Relaxed structures from a DFT study of Pb on Zn's site in ZnSe (F-43m)

They can include metastable forms and reference structures, such as a clean host or a free molecule. Learned potentials proposed many of the starting structures, and made any amorphous part.

A periodic cell (PbSe128Zn127, charge +2), relaxed in r2SCAN:
256
Lattice="-11.3332 11.3332 11.3332 11.3332 -11.3332 11.3332 11.3332 11.3332 -11.3332" pbc="T T T"
Se 9.795 9.796 -9.796
Zn 11.401 8.41 -8.41
Zn 8.409 11.401 -8.41
Se 9.9 7.064 -7.064
Se 7.063 9.901 -7.064
Zn 5.67 5.67 -5.67
Zn 11.341 5.647 -5.647
Zn 8.497 8.498 -5.64
Zn 5.647 11.341 -5.647
Se 4.251 4.251 -4.252
Se 15.577 4.253 -4.254
Se 4.253 15.577 -4.253
Se 9.913 4.244 -4.245
Se 7.079 7.08 -4.244
Se 12.746 7.081 -4.245
Se 4.244 9.913 -4.245
Se 9.914 9.915 -4.241
Se 7.08 12.747 -4.245
Zn 5.693 2.852 -2.852
Zn 2.851 5.694 -2.852
Zn 11.335 2.83 -2.831
Zn 16.973 2.835 -2.836
Zn 8.506 5.669 -2.831
Zn 14.163 5.664 -2.827
Zn 5.668 8.506 -2.831
Zn 11.335 8.497 -2.822
Zn 2.83 11.335 -2.831
Zn 8.496 11.336 -2.822
Zn 5.664 14.164 -2.827
Zn 2.835 16.973 -2.836
Se 4.272 1.418 -1.419
Se 9.918 1.416 -1.416
Se 15.573 1.418 -1.418
Se 12.747 4.25 -1.417
Se 1.418 4.272 -1.419
Se 7.087 4.252 -1.414
Se 4.252 7.088 -1.414
Se 9.916 7.083 -1.415
Se 1.415 9.918 -1.416
Se 7.083 9.917 -1.415
Se 4.249 12.748 -1.417
Se 1.418 15.574 -1.419
Zn 2.923 2.923 -0.068
Pb -0.001 0 0
Zn 5.704 0 0
Zn 11.333 0 0
Zn 16.961 0 0
Zn 8.511 2.836 -0.003
Zn 14.155 2.836 0.003
Zn -0.001 5.705 0
Zn 5.685 5.686 -0.008
Zn 11.333 5.666 0
Zn 2.836 8.511 -0.003
Zn 8.502 8.503 -0.002
Zn -0.001 11.333 0
Zn 5.666 11.333 0
Zn 2.836 14.155 0.003
Zn -0.001 16.961 0
Se 4.272 -1.419 1.418
Se 9.918 -1.416 1.416
Se 15.573 -1.418 1.418
Se 7.092 1.418 1.418
Se 12.747 1.416 1.416
Se 18.394 1.419 1.418
Se 9.918 4.25 1.416
Se -1.419 4.272 1.418
Se 4.269 4.269 1.432
Se 15.578 4.252 1.414
Se 1.418 7.092 1.418
Se 7.088 7.088 1.419
Se 12.749 7.083 1.414
Se -1.417 9.918 1.416
Se 4.249 9.919 1.416
Se 9.916 9.917 1.415
Se 1.415 12.748 1.416
Se 7.083 12.75 1.414
Se -1.419 15.574 1.418
Se 4.252 15.578 1.414
Se 1.418 18.394 1.418
Se 1.537 1.537 1.537
Zn 11.335 -2.831 2.83
Zn 16.973 -2.836 2.835
Zn 8.511 -0.003 2.836
Zn 14.155 0.003 2.836
Zn 5.692 2.835 2.835
Zn 11.33 2.83 2.83
Zn 2.835 5.693 2.835
Zn 8.502 5.664 2.827
Zn 14.16 5.669 2.831
Zn -0.003 8.511 2.836
Zn 5.664 8.502 2.827
Zn 11.33 8.497 2.822
Zn -2.831 11.335 2.83
Zn 2.83 11.331 2.83
Zn 8.496 11.33 2.822
Zn 0.002 14.155 2.836
Zn 5.668 14.16 2.831
Zn -2.836 16.973 2.835
Zn 5.693 -2.852 2.852
Zn 2.923 -0.068 2.923
Zn -0.069 2.923 2.923
Zn 16.972 2.852 2.852
Zn -2.852 5.694 2.852
Zn 2.851 16.972 2.852
Se 9.913 -4.245 4.244
Se 12.747 -1.417 4.25
Se 9.918 1.416 4.25
Se 12.752 4.245 4.245
Se 9.919 7.081 4.245
Se -4.245 9.913 4.244
Se 1.416 9.919 4.25
Se 7.08 9.919 4.245
Se -1.417 12.747 4.25
Se 4.244 12.753 4.244
Se 4.251 -4.252 4.251
Se 15.577 -4.254 4.253
Se 1.418 -1.419 4.272
Se 7.087 -1.414 4.252
Se -1.419 1.419 4.272
Se 4.269 1.432 4.269
Se 15.578 1.414 4.252
Se -4.252 4.252 4.251
Se 1.432 4.269 4.269
Se 7.088 4.253 4.253
Se -1.415 7.088 4.252
Se 4.253 7.089 4.253
Se -4.254 15.577 4.253
Se 1.413 15.578 4.252
Zn 11.341 -5.647 5.647
Zn 11.324 5.647 5.647
Zn 8.481 8.481 5.639
Zn -5.648 11.341 5.647
Zn 5.647 11.325 5.647
Zn 5.67 -5.67 5.67
Zn 2.851 -2.852 5.694
Zn 8.506 -2.831 5.669
Zn 14.163 -2.827 5.664
Zn -0.001 0 5.705
Zn 5.685 -0.008 5.686
Zn 11.333 0 5.666
Zn 2.835 2.835 5.693
Zn 8.502 2.827 5.664
Zn 14.16 2.831 5.669
Zn -2.852 2.852 5.694
Zn -5.671 5.67 5.67
Zn -0.009 5.686 5.686
Zn 5.662 5.663 5.663
Zn -2.831 8.506 5.669
Zn 2.826 8.502 5.664
Zn -0.001 11.333 5.666
Zn -2.828 14.164 5.664
Zn 2.83 14.16 5.669
Se 9.9 -7.064 7.064
Se 7.079 -4.244 7.08
Se 12.746 -4.245 7.081
Se 4.252 -1.414 7.088
Se 9.916 -1.415 7.083
Se 1.418 1.418 7.092
Se 7.088 1.42 7.088
Se 12.749 1.414 7.083
Se 9.919 4.245 7.081
Se -1.415 4.252 7.088
Se 4.253 4.253 7.089
Se -4.245 7.08 7.08
Se 1.419 7.088 7.088
Se 7.081 7.082 7.081
Se 12.765 7.064 7.064
Se -7.065 9.901 7.064
Se -1.415 9.917 7.083
Se 4.245 9.919 7.081
Se 9.914 9.914 7.061
Se -4.246 12.747 7.081
Se 1.414 12.749 7.083
Se 7.063 12.765 7.064
Zn 11.401 -8.41 8.41
Zn 11.264 8.41 8.41
Zn 8.409 11.265 8.41
Zn -8.411 11.401 8.41
Zn 8.497 -5.64 8.497
Zn 5.668 -2.831 8.506
Zn 11.335 -2.822 8.497
Zn 2.835 -0.003 8.511
Zn 8.502 -0.002 8.503
Zn -0.003 2.836 8.511
Zn 5.664 2.827 8.502
Zn 11.33 2.822 8.497
Zn 8.481 5.639 8.481
Zn -2.831 5.669 8.506
Zn 2.826 5.664 8.502
Zn -5.641 8.498 8.498
Zn -0.003 8.503 8.503
Zn 5.639 8.481 8.481
Zn -2.823 11.336 8.497
Zn 2.821 11.33 8.497
Se 9.795 -9.796 9.796
Se -9.797 9.796 9.796
Se 7.063 -7.064 9.901
Se 4.244 -4.245 9.913
Se 9.914 -4.241 9.915
Se 1.415 -1.416 9.918
Se 7.083 -1.415 9.917
Se -1.417 1.416 9.918
Se 4.249 1.416 9.918
Se 9.917 1.415 9.917
Se -4.245 4.245 9.913
Se 1.416 4.25 9.918
Se 7.08 4.245 9.919
Se -7.065 7.064 9.901
Se -1.415 7.083 9.917
Se 4.244 7.081 9.919
Se 9.914 7.061 9.914
Se -4.241 9.915 9.915
Se 1.414 9.917 9.917
Se 7.06 9.914 9.914
Zn 5.647 -5.647 11.341
Zn 2.83 -2.831 11.335
Zn 8.496 -2.822 11.336
Zn -0.001 0 11.333
Zn 5.666 0 11.333
Zn -2.831 2.83 11.335
Zn 2.83 2.83 11.331
Zn 8.496 2.822 11.33
Zn -5.648 5.647 11.341
Zn 5.647 5.647 11.325
Zn -0.001 5.666 11.333
Zn 8.409 8.41 11.265
Zn -2.823 8.497 11.336
Zn 2.821 8.497 11.33
Zn 8.409 -8.41 11.401
Zn -8.411 8.41 11.401
Se 7.08 -4.245 12.747
Se 4.249 -1.417 12.747
Se 1.415 1.416 12.748
Se 7.083 1.414 12.749
Se -1.417 4.25 12.747
Se -4.246 7.081 12.747
Se 1.414 7.083 12.749
Se 4.244 4.244 12.753
Se 7.063 7.064 12.765
Zn 5.664 -2.827 14.164
Zn 2.835 0.003 14.155
Zn 0.002 2.836 14.155
Zn 5.668 2.831 14.16
Zn -2.828 5.664 14.164
Zn 2.83 5.669 14.16
Se 4.253 -4.253 15.577
Se 1.418 -1.419 15.574
Se -1.419 1.418 15.574
Se 4.252 1.414 15.578
Se -4.254 4.253 15.577
Se 1.413 4.252 15.578
Zn 2.835 -2.836 16.973
Zn -0.001 0 16.961
Zn -2.836 2.835 16.973
Zn 2.851 2.852 16.972
Se 1.418 1.418 18.394

A periodic cell (PbSe128Zn127, charge +1, net moment 1 μB), relaxed in r2SCAN:
256
Lattice="-11.3332 11.3332 11.3332 11.3332 -11.3332 11.3332 11.3332 11.3332 -11.3332" pbc="T T T"
Se 9.735 9.735 -9.736
Zn 11.364 8.417 -8.417
Zn 8.417 11.364 -8.417
Se 9.901 7.043 -7.043
Se 7.043 9.901 -7.043
Zn 5.666 5.666 -5.666
Zn 11.339 5.639 -5.639
Zn 8.493 8.494 -5.646
Zn 5.638 11.34 -5.639
Se 15.573 4.256 -4.256
Se 4.256 15.574 -4.256
Se 4.248 4.249 -4.249
Se 9.914 4.236 -4.236
Se 7.077 7.077 -4.24
Se 12.748 7.082 -4.247
Se 4.236 9.914 -4.236
Se 9.915 9.915 -4.248
Se 7.082 12.748 -4.247
Zn 5.681 2.843 -2.843
Zn 11.336 2.825 -2.825
Zn 16.979 2.84 -2.839
Zn 2.842 5.681 -2.842
Zn 8.504 5.666 -2.83
Zn 14.162 5.667 -2.829
Zn 5.665 8.504 -2.83
Zn 11.333 8.499 -2.829
Zn 2.824 11.336 -2.825
Zn 8.498 11.334 -2.829
Zn 5.667 14.163 -2.829
Zn 2.839 16.979 -2.84
Se 4.259 1.419 -1.418
Se 9.915 1.413 -1.413
Se 15.58 1.418 -1.418
Se 12.749 4.249 -1.415
Se 1.418 4.26 -1.418
Se 7.086 4.251 -1.415
Se 4.251 7.086 -1.415
Se 9.917 7.084 -1.416
Se 1.413 9.915 -1.413
Se 7.083 9.918 -1.416
Se 4.249 12.749 -1.415
Se 1.417 15.581 -1.418
Pb -0.001 0 0
Zn 5.684 0 0
Zn 11.333 0 0
Zn 16.981 0 0
Zn 8.503 2.834 -0.001
Zn 14.162 2.834 0.001
Zn 2.915 2.916 -0.031
Zn -0.001 5.685 0
Zn 5.694 5.694 -0.007
Zn 11.333 5.667 0
Zn 2.834 8.504 -0.001
Zn 8.508 8.508 -0.003
Zn -0.001 11.333 0
Zn 5.666 11.333 0
Zn 2.834 14.162 0.001
Zn -0.001 16.982 0
Se 4.259 -1.419 1.419
Se 9.915 -1.413 1.413
Se 15.58 -1.418 1.418
Se 7.085 1.418 1.418
Se 12.751 1.413 1.413
Se 18.406 1.419 1.419
Se 9.916 4.249 1.415
Se -1.419 4.26 1.419
Se 4.289 4.29 1.432
Se 15.579 4.251 1.415
Se 1.417 7.086 1.418
Se 7.097 7.097 1.419
Se 12.748 7.084 1.416
Se -1.414 9.915 1.413
Se 4.249 9.917 1.415
Se 9.919 9.92 1.418
Se 7.083 12.748 1.416
Se 1.413 12.751 1.413
Se -1.419 15.581 1.418
Se 4.251 15.58 1.415
Se 1.418 18.406 1.419
Se 1.597 1.597 1.598
Zn 5.681 -2.843 2.843
Zn 11.335 -2.825 2.825
Zn 16.979 -2.84 2.84
Zn 8.503 -0.001 2.834
Zn 14.162 0.001 2.834
Zn 5.686 2.84 2.84
Zn 11.33 2.825 2.825
Zn 16.984 2.843 2.843
Zn -2.843 5.681 2.843
Zn 2.839 5.687 2.84
Zn 8.503 5.667 2.829
Zn 14.162 5.666 2.83
Zn -0.001 8.504 2.834
Zn 5.667 8.503 2.829
Zn 11.332 8.499 2.829
Zn -2.825 11.336 2.825
Zn 2.824 11.33 2.825
Zn 8.498 11.332 2.829
Zn 0 14.162 2.834
Zn 5.665 14.162 2.83
Zn -2.84 16.979 2.84
Zn 2.842 16.985 2.843
Zn 2.916 -0.032 2.916
Zn -0.032 2.916 2.916
Se 4.248 -4.249 4.249
Se 9.914 -4.236 4.236
Se 12.749 -1.415 4.249
Se 9.916 1.415 4.249
Se -4.25 4.249 4.249
Se 12.752 4.236 4.236
Se 9.918 7.082 4.247
Se -4.237 9.914 4.236
Se 1.415 9.917 4.249
Se 7.082 9.918 4.247
Se -1.416 12.749 4.249
Se 4.236 12.752 4.236
Se 15.573 -4.256 4.256
Se 1.418 -1.419 4.26
Se 7.086 -1.415 4.251
Se -1.419 1.418 4.26
Se 4.289 1.432 4.29
Se 15.579 1.415 4.251
Se 1.431 4.29 4.29
Se 7.092 4.256 4.256
Se -1.415 7.086 4.251
Se 4.256 7.093 4.256
Se -4.257 15.574 4.256
Se 1.414 15.58 4.251
Zn 11.339 -5.639 5.639
Zn 11.326 5.639 5.639
Zn -5.639 11.34 5.639
Zn 5.638 11.326 5.639
Zn 5.666 -5.666 5.666
Zn 2.842 -2.843 5.681
Zn 8.504 -2.83 5.666
Zn 14.162 -2.829 5.667
Zn -0.001 0 5.685
Zn 5.694 -0.007 5.694
Zn 11.333 0 5.667
Zn -2.843 2.843 5.681
Zn 2.839 2.839 5.687
Zn 8.503 2.829 5.667
Zn 14.162 2.83 5.666
Zn -5.667 5.666 5.666
Zn -0.007 5.694 5.694
Zn 5.666 5.667 5.667
Zn -2.83 8.504 5.666
Zn 2.829 8.503 5.667
Zn 8.49 8.491 5.652
Zn 0 11.333 5.667
Zn -2.83 14.163 5.667
Zn 2.829 14.162 5.666
Se 9.901 -7.043 7.043
Se 12.764 7.043 7.043
Se -7.044 9.902 7.043
Se 7.043 12.765 7.043
Se 7.077 -4.241 7.077
Se 12.748 -4.247 7.082
Se 4.251 -1.415 7.087
Se 9.917 -1.416 7.084
Se 1.418 1.418 7.086
Se 7.097 1.419 7.097
Se 12.748 1.416 7.084
Se 9.918 4.247 7.082
Se -1.415 4.251 7.086
Se 4.256 4.256 7.093
Se -4.241 7.077 7.077
Se 1.419 7.097 7.097
Se 7.084 7.084 7.084
Se -1.417 9.918 7.084
Se 4.246 9.918 7.082
Se 9.914 9.915 7.073
Se -4.247 12.748 7.082
Se 1.416 12.748 7.084
Zn 11.364 -8.417 8.417
Zn 11.301 8.417 8.417
Zn 8.416 11.302 8.417
Zn -8.418 11.365 8.417
Zn 8.493 -5.646 8.494
Zn 5.665 -2.83 8.504
Zn 11.333 -2.829 8.499
Zn 2.834 -0.001 8.504
Zn 8.508 -0.003 8.508
Zn -0.001 2.834 8.504
Zn 5.667 2.829 8.503
Zn 11.332 2.829 8.499
Zn -2.83 5.666 8.504
Zn 2.829 5.667 8.503
Zn 8.49 5.652 8.491
Zn -5.647 8.494 8.494
Zn -0.003 8.508 8.508
Zn 5.651 8.491 8.491
Zn -2.83 11.334 8.499
Zn 2.829 11.332 8.499
Se 9.735 -9.735 9.736
Se -9.736 9.736 9.736
Se 7.043 -7.043 9.902
Se 4.236 -4.236 9.914
Se 9.915 -4.248 9.915
Se 1.413 -1.413 9.915
Se 7.083 -1.416 9.918
Se -1.414 1.413 9.915
Se 4.249 1.415 9.917
Se 9.919 1.418 9.92
Se -4.237 4.236 9.914
Se 1.415 4.249 9.917
Se 7.082 4.247 9.918
Se -7.044 7.043 9.902
Se -1.417 7.084 9.918
Se 4.246 7.082 9.918
Se 9.914 7.073 9.915
Se -4.248 9.915 9.915
Se 1.417 9.92 9.92
Se 7.073 9.915 9.915
Zn 5.638 -5.639 11.34
Zn 2.824 -2.825 11.336
Zn 8.498 -2.829 11.334
Zn -0.001 0 11.333
Zn 5.666 0 11.333
Zn -2.825 2.825 11.336
Zn 2.824 2.825 11.33
Zn 8.498 2.829 11.332
Zn -5.639 5.639 11.34
Zn 5.638 5.639 11.327
Zn -0.001 5.667 11.333
Zn 8.416 8.417 11.302
Zn -2.83 8.499 11.334
Zn 2.829 8.499 11.332
Zn 8.416 -8.417 11.365
Zn -8.418 8.417 11.365
Se 7.082 -4.247 12.748
Se 4.249 -1.415 12.75
Se 7.083 1.416 12.748
Se -1.416 4.249 12.749
Se -4.247 7.082 12.748
Se 1.416 7.084 12.748
Se 1.413 1.413 12.751
Se 4.236 4.236 12.752
Se 7.043 7.043 12.765
Zn 5.667 -2.829 14.163
Zn 2.834 0.001 14.162
Zn 0 2.834 14.162
Zn 5.665 2.83 14.162
Zn -2.83 5.667 14.163
Zn 2.829 5.666 14.162
Se 4.256 -4.256 15.574
Se 1.417 -1.418 15.581
Se -1.419 1.418 15.581
Se 4.251 1.415 15.58
Se -4.257 4.256 15.574
Se 1.414 4.251 15.58
Zn 2.839 -2.84 16.979
Zn -0.001 0 16.982
Zn -2.84 2.84 16.979
Zn 2.842 2.843 16.985
Se 1.418 1.419 18.407

A periodic cell (PbSe128Zn127), relaxed in r2SCAN:
256
Lattice="-11.3332 11.3332 11.3332 11.3332 -11.3332 11.3332 11.3332 11.3332 -11.3332" pbc="T T T"
Se 9.684 9.685 -9.684
Zn 11.332 8.422 -8.421
Zn 8.421 11.333 -8.421
Se 9.902 7.023 -7.022
Se 7.022 9.903 -7.022
Zn 5.662 5.663 -5.662
Zn 8.49 8.49 -5.653
Zn 11.338 5.63 -5.629
Zn 5.629 11.339 -5.629
Se 15.57 4.258 -4.258
Se 9.915 9.915 -4.254
Se 4.258 15.571 -4.258
Se 4.246 4.247 -4.247
Se 9.914 4.227 -4.227
Se 7.074 7.075 -4.237
Se 12.749 7.083 -4.247
Se 4.226 9.915 -4.227
Se 7.082 12.749 -4.247
Zn 5.67 2.834 -2.834
Zn 11.336 2.819 -2.818
Zn 16.986 2.843 -2.843
Zn 2.834 5.67 -2.834
Zn 8.502 5.664 -2.829
Zn 14.162 5.67 -2.83
Zn 5.663 8.502 -2.829
Zn 11.331 8.501 -2.836
Zn 2.818 11.337 -2.818
Zn 8.5 11.332 -2.836
Zn 5.669 14.162 -2.83
Zn 2.842 16.987 -2.843
Se 4.249 1.419 -1.419
Se 9.911 1.41 -1.41
Se 15.587 1.418 -1.418
Se 1.418 4.25 -1.419
Se 12.75 4.248 -1.413
Se 7.085 4.25 -1.416
Se 4.25 7.085 -1.416
Se 9.919 7.085 -1.418
Se 1.41 9.912 -1.41
Se 7.084 9.919 -1.418
Se 4.248 12.751 -1.413
Se 1.417 15.587 -1.418
Pb 0 0 0
Zn 5.665 0 0
Zn 11.333 0 0
Zn 17 0 0
Zn 8.496 2.832 0.001
Zn 14.169 2.833 -0.001
Zn 2.911 2.912 0.001
Zn -0.001 5.666 0
Zn 5.703 5.703 -0.005
Zn 11.332 5.667 0
Zn 2.832 8.497 0.001
Zn 8.514 8.515 -0.004
Zn -0.001 11.333 0
Zn 5.666 11.333 0
Zn 2.832 14.17 -0.001
Zn -0.001 17.001 0
Se 4.249 -1.419 1.419
Se 9.911 -1.41 1.411
Se 15.587 -1.418 1.418
Se 7.078 1.418 1.418
Se 12.754 1.41 1.411
Se 18.416 1.419 1.419
Se -1.42 4.25 1.419
Se 9.915 4.248 1.414
Se 4.31 4.311 1.431
Se 15.58 4.251 1.417
Se 1.417 7.079 1.418
Se 7.106 7.106 1.419
Se 12.746 7.085 1.418
Se -1.411 9.912 1.411
Se 4.248 9.915 1.414
Se 9.922 9.923 1.422
Se 7.084 12.747 1.418
Se 1.41 12.754 1.411
Se -1.419 15.587 1.418
Se 4.25 15.581 1.417
Se 1.418 18.416 1.419
Se 1.649 1.65 1.65
Zn 5.67 -2.834 2.835
Zn 11.336 -2.819 2.819
Zn 16.986 -2.843 2.843
Zn 8.496 0.001 2.833
Zn 14.169 -0.001 2.833
Zn 5.679 2.843 2.843
Zn 11.329 2.818 2.819
Zn 16.995 2.834 2.835
Zn -2.835 5.67 2.835
Zn 2.842 5.679 2.843
Zn 8.503 5.669 2.831
Zn 14.163 5.664 2.83
Zn 0 8.497 2.833
Zn 5.669 8.504 2.831
Zn 11.333 8.5 2.837
Zn -2.819 11.337 2.819
Zn 2.818 11.329 2.819
Zn 8.5 11.334 2.837
Zn -0.002 14.17 2.833
Zn 5.663 14.164 2.83
Zn -2.844 16.987 2.843
Zn 2.834 16.996 2.835
Zn 2.911 0.001 2.912
Zn 0 2.912 2.912
Se 4.246 -4.247 4.247
Se 9.914 -4.227 4.227
Se 12.751 -1.414 4.249
Se 9.915 1.414 4.249
Se -4.248 4.247 4.247
Se 12.751 4.227 4.227
Se 9.916 7.082 4.248
Se -4.227 9.915 4.227
Se 1.413 9.915 4.249
Se 7.082 9.917 4.248
Se -1.414 12.751 4.249
Se 4.226 12.751 4.227
Se 15.57 -4.258 4.259
Se 1.418 -1.419 4.25
Se 7.085 -1.416 4.251
Se -1.42 1.419 4.25
Se 4.31 1.431 4.311
Se 15.58 1.416 4.251
Se 1.43 4.311 4.311
Se 7.095 4.258 4.259
Se -1.417 7.085 4.251
Se 4.258 7.096 4.259
Se -4.259 15.571 4.259
Se 1.416 15.581 4.251
Zn 11.338 -5.63 5.63
Zn 11.327 5.629 5.63
Zn -5.63 11.339 5.63
Zn 5.629 11.328 5.63
Zn 5.662 -5.663 5.663
Zn 2.834 -2.834 5.671
Zn 8.502 -2.829 5.664
Zn 14.162 -2.831 5.67
Zn -0.001 0 5.666
Zn 5.703 -0.005 5.704
Zn 11.333 0 5.667
Zn -2.835 2.834 5.671
Zn 2.842 2.843 5.68
Zn 8.503 2.831 5.67
Zn 14.163 2.829 5.664
Zn -5.663 5.663 5.663
Zn -0.006 5.704 5.704
Zn 5.67 5.67 5.671
Zn -2.83 8.502 5.664
Zn 2.83 8.504 5.67
Zn 8.498 8.499 5.663
Zn -0.001 11.333 5.667
Zn -2.831 14.162 5.67
Zn 2.829 14.164 5.664
Se 9.902 -7.023 7.023
Se 12.763 7.022 7.023
Se -7.023 9.902 7.023
Se 7.022 12.764 7.023
Se 7.074 -4.238 7.075
Se 12.749 -4.248 7.083
Se 4.25 -1.416 7.086
Se 9.919 -1.418 7.085
Se 1.417 1.418 7.079
Se 7.106 1.418 7.107
Se 12.746 1.418 7.085
Se 9.916 4.248 7.083
Se -1.417 4.251 7.086
Se 4.258 4.258 7.096
Se -4.238 7.075 7.075
Se 1.418 7.106 7.107
Se 7.086 7.086 7.087
Se -1.419 9.919 7.085
Se 4.247 9.917 7.083
Se 9.914 9.914 7.084
Se -4.248 12.749 7.083
Se 1.417 12.747 7.085
Zn 11.332 -8.422 8.422
Zn 11.333 8.421 8.422
Zn -8.422 11.332 8.422
Zn 8.421 11.334 8.422
Zn 8.49 -5.654 8.49
Zn 5.663 -2.829 8.503
Zn 11.332 -2.837 8.501
Zn 2.832 0.001 8.497
Zn 8.514 -0.004 8.515
Zn 0 2.833 8.497
Zn 5.669 2.831 8.504
Zn 11.333 2.836 8.501
Zn -2.83 5.664 8.503
Zn 2.83 5.67 8.504
Zn 8.498 5.663 8.499
Zn -5.654 8.49 8.49
Zn -0.005 8.515 8.515
Zn 5.662 8.499 8.499
Zn -2.837 11.332 8.501
Zn 2.836 11.334 8.501
Se 9.683 -9.684 9.684
Se -9.684 9.683 9.684
Se 7.022 -7.023 9.903
Se 9.915 -4.254 9.916
Se 4.226 -4.227 9.915
Se 1.41 -1.41 9.912
Se 7.084 -1.418 9.92
Se -1.411 1.41 9.912
Se 4.248 1.414 9.916
Se 9.922 1.421 9.923
Se -4.227 4.227 9.915
Se 1.413 4.248 9.916
Se 7.082 4.248 9.917
Se -7.023 7.022 9.903
Se -1.419 7.085 9.92
Se 4.247 7.083 9.917
Se 9.914 7.083 9.914
Se -4.255 9.915 9.916
Se 1.421 9.923 9.923
Se 7.083 9.914 9.914
Zn 8.421 -8.421 11.333
Zn 5.629 -5.63 11.339
Zn 2.818 -2.819 11.337
Zn 8.5 -2.837 11.332
Zn -0.001 0 11.333
Zn 5.666 0 11.334
Zn -2.819 2.819 11.338
Zn 2.818 2.819 11.33
Zn 8.5 2.836 11.334
Zn -5.63 5.629 11.339
Zn 5.629 5.63 11.328
Zn -0.001 5.667 11.333
Zn -8.422 8.421 11.333
Zn 8.421 8.422 11.334
Zn -2.837 8.501 11.333
Zn 2.836 8.501 11.334
Se 7.082 -4.248 12.75
Se 7.084 1.418 12.747
Se -4.248 7.083 12.75
Se 1.417 7.085 12.747
Se 4.248 -1.414 12.751
Se 1.41 1.41 12.755
Se -1.414 4.248 12.751
Se 4.226 4.227 12.752
Se 7.022 7.023 12.764
Zn 5.669 -2.831 14.163
Zn 2.832 -0.001 14.17
Zn -0.002 2.833 14.17
Zn 5.663 2.829 14.164
Zn -2.831 5.67 14.163
Zn 2.829 5.664 14.164
Se 4.258 -4.258 15.571
Se 1.417 -1.418 15.588
Se -1.419 1.418 15.588
Se 4.25 1.416 15.581
Se -4.259 4.258 15.571
Se 1.416 4.251 15.581
Zn 2.842 -2.843 16.987
Zn -0.001 0 17.001
Zn -2.844 2.843 16.987
Zn 2.834 2.834 16.996
Se 1.418 1.419 18.417
